HSE06 hybrid DFT gives the (110) surface of MnRhTe (F-43m) (10.7 Å film) a magnetic moment of 1.37 Bohr magnetons per atom.

DFT (PBEsol) predicts that the point defect V_Ru^0 (site 1 of 4) in TaNbRu4Rh2 (Pmm2, No. 25) (32-atom simulation cell) has a near-Fermi-level density of states (DOS, window half-width ≈ 0.4 eV) of 0.966 states/eV per atom.

r²SCAN+rVV10 gives a (100)-oriented surface of Nb2Au (P4/nmm, No. 129) (film thickness 6.7 Å) a specific surface energy of 2.60 J/m2.

optPBE-vdW gives the (110) surface of SrY3In2 (Pmc21) (9.3 Å film) a near-Fermi-level density of states (DOS, window half-width ≈ 0.2 eV) of 1.040 states/eV per atom.

PET-OMAD-S (machine-learned potential) gives a (100)-oriented surface of GaAl2As3 (Pmn21, No. 31) (film thickness 8.0 Å) a specific surface energy of 0.73 J/m2.

DFT-LDA gives Cu3AsSSe3 (Cm, No. 8) a near-Fermi-level density of states (DOS, window half-width ≈ 0.4 eV) of 0.365 states/eV per atom.

PBEsol+DMFT gives a (001)-oriented surface of Mn3Si (Pmmn, No. 59) (film thickness 8.5 Å) a maximum dynamically screened moment of a d shell in the paramagnetic state of 2.580 Bohr magnetons and a maximum short-time (τ = 0) d-shell moment of 3.006 Bohr magnetons.

MS-PBEl gives Sr5Si2As (I4/mcm, No. 140) a near-Fermi-level density of states (DOS, window half-width ≈ 0.4 eV) of 0.299 states/eV per atom.

DFT (PBEsol) predicts that the (010) surface of Cd4ZnTe5 (Cm) (6.8 Å film) has a specific surface energy of 0.29 J/m2.

RS-DDH gives the point defect V_I^0 in H6CdI2C2N2O2 (P-1, No. 2) (30-atom simulation cell) (remark: doubtful) a theoretical max. energy gap near E_F of 2.070 eV.

DFT (PBEsol) predicts that a (11-20)-oriented surface of MnIr3 (P-6m2, No. 187) (film thickness 6.7 Å) (remark: doubtful) has a near-Fermi-level density of states (DOS, window half-width ≈ 0.2 eV) of 1.342 states/eV per atom, a spin polarisation near the Fermi level of 17.32 % and a largest local spin magnetic moment μ_spin of 3.413 Bohr magnetons.

PET-OMAD-S (machine-learned potential) predicts that VMo4Ir5 (P4/mmm, No. 123) (remark: without LO-TO splitting) has a highest optical phonon frequency at Γ of 283 cm-1.

EAM (force field) gives Ti2Al3 (P4/m, No. 83) an elastic stiffness constant C44 of 83.38 GPa, a polycrystalline Poisson's ratio ν (Hill average) of 0.297, a polycrystalline longitudinal sound velocity of 7.859 km s⁻¹, a speed of sound (shear waves, polycrystal) of 4.226 km s⁻¹ and a Θ_D (elastic) of 550.3 K.

AM05 predicts that a (11-20)-oriented surface of double perovskite La2FeCoO6 (R-3, No. 148) (film thickness 8.2 Å) (remark: doubtful: it includes the strain energy of another functional's geometry) has a specific surface energy of 1.20 J/m2.

vdW-DF2 predicts that a (100)-oriented surface of Cu8P (I4/mmm, No. 139) (film thickness 11.3 Å) has a WF of 4.50 eV.

HSE06 hybrid DFT predicts that a (010)-oriented surface of ordered Rb0.5K0.5C (Pnma, No. 62) (film thickness 5.7 Å) has an ionization potential (IP) of 4.03 eV.

r2SCAN meta-GGA gives a (11-20)-oriented surface of CaHgO2 (P63/mmc, No. 194) (film thickness 3.6 Å) a specific surface energy of 0.57 J/m2.

GAM predicts that the point defect Pd_Pt^0 (site 5 of 5) in RuPt14Pd (P4/mmm, No. 123) (pure-element reservoirs, 32-atom supercell) (remark: doubtful: it includes the strain energy of another functional's geometry) has an E_f of 0.02 eV.

DFT (PBEsol) predicts that the (10-11) surface of V3Cr2Al2 (R-3m) (14.3 Å film) (remark: doubtful) has a magnetic moment of 0.26 Bohr magnetons per atom.

PBEsol+U+D3(BJ) gives a (100)-oriented surface of NaNpCO5 (Pmn21, No. 31) (film thickness 4.9 Å) a magnetic moment of 0.25 Bohr magnetons per atom.

HSE06 hybrid DFT gives a (10-11)-oriented surface of TaNiSi (R-3m, No. 166) (film thickness 13.2 Å) a theoretical band gap of 0.00 eV.

HSE06 hybrid DFT predicts that SrPtAlGaSi (C2, No. 5) has a near-Fermi-level density of states (DOS, window half-width ≈ 0.4 eV) of 0.305 states/eV per atom.

MACE-MPA-0 (machine-learned potential) predicts that ordered In0.25Ga0.75As (Pm-3m, No. 221) has an atomic volume of 20.3 Å³ per atom.

SOGGA predicts that a (10-10)-oriented surface of LaScNi2Ga2 (P-3m1, No. 164) (film thickness 11.0 Å) (remark: doubtful: it includes the strain energy of another functional's geometry) has a specific surface energy of 1.82 J/m2.

EAM (force field) gives Ti4AgAl5 (P4/mmm, No. 123) a frequency of the lowest Γ-point optical mode (negative values denote imaginary frequencies) of 37.42 cm-1.

HSE06 hybrid DFT predicts that the (10-10) surface of CoPt2Ni3 (P-3m1) (6.8 Å film) has a WF of 4.68 eV.

r2SCAN meta-GGA predicts that the point defect Na_Rb (9-fold site) in RbBr4 (P1, No. 1) (1-in-6 replacement) has an energy of substitution of 0.90 eV.

TM predicts that double perovskite Sr2AlTaO6 (Fm-3m) has a theoretical max. energy gap near E_F of 3.769 eV and a theoretical highest occupied to lowest unoccupied eigenvalue gap of 3.769 eV.

r²SCAN+SOC gives Zr3TaPt2Ge4 (Cm, No. 8) a near-Fermi-level density of states (DOS, window half-width ≈ 0.4 eV) of 0.469 states/eV per atom.

rev-vdW-DF2 gives the (010) surface of TaNbMoP3 (Amm2) (9.8 Å film) (remark: doubtful: it includes the strain energy of another functional's geometry) a specific surface energy of 2.70 J/m2.

PBEsol+DMFT predicts that a (110)-oriented surface of ScFeAl2 (P4/mmm, No. 123) (film thickness 8.3 Å) has a maximum dynamically screened moment of a d shell in the paramagnetic state of 2.013 Bohr magnetons and a maximum short-time (τ = 0) d-shell moment of 2.364 Bohr magnetons.

r2SCAN meta-GGA predicts that ζ-Fe2N-type CV2 has a near-Fermi-level density of states (DOS, window half-width ≈ 0.4 eV) of 0.586 states/eV per atom.